DFT-r2SCAN run on Mg2Rh6C (Fm-3m), B substituting for C, 1 in 4 finished: a-axis length = 7.871 angstrom, ⟨dNN⟩ (dopant site, 6-fold coordination) = 2.050 angstrom, ΔV/V (per-atom volumes) = 0.377 %
DFT-HSE06 run on Ta3O7F (Cmmm), (010) surface, 16.0 Å film finished: calculated E_gap = 3.8 eV
PET-OMat-S (machine-learned potential) run on Y2IrNiB2N2 (P-4m2), neutral B-on-Ni antisite, 32-atom cell, from the pure elements finished: formation energy E_f = 1.9 eV
DFT-r2SCAN run on 4H-CSi, Fe_{Si} center (site 2 of 2), 1 out of 16 finished: energy of substitution = 3.8 eV
DFT-r2SCAN run on Ir2La5Zn5, (100) film, approximately 12 Å thick, indexed in the unit cell of the ordered structure finished: DOS near EF (about ±0.2 eV) = 0.853 states/eV per atom
SevenNet-0 (machine-learned potential) run on Cr5MgSe5Te3 (#8) finished: atomic volume = 23 A^3/atom
rev-vdW-DF2 run on As6MoTaW2 (#8) finished: DOS near EF (about ±0.4 eV) = 0.421 states/eV per atom
DFT-HSE06 run on CuInO6Si2 (#146), Cd_{Cu} center, 1 out of 4 (remark: doubtful: it includes the strain energy of another functional's geometry) finished: energy of substitution = 1.3 eV
PET-OMat-S (machine-learned potential) run on Co5Ge3 (#193) finished: lowest Γ-point phonon frequency excluding acoustic modes (imaginary reported as negative) = 46.80 cm⁻¹
DFT-HSE06 run on LaAlGe2 (Cmcm) finished: calculated E_gap = 0.0 eV
rev-vdW-DF2 run on PtS2 (#186), sheet, 4 monolayers finished: energy of cleavage = 0.4 J m-2
DFT-PBEsol run on CuHfTi (#129) finished: atomic volume = 16 A^3/atom